Simulation summary

Calculations on PuAm2O6 in P-3m1 with r²SCAN+U yield a lowest plasmon frequency of 15.36 eV and a width of the hyperbolic frequency range of 0.00 eV.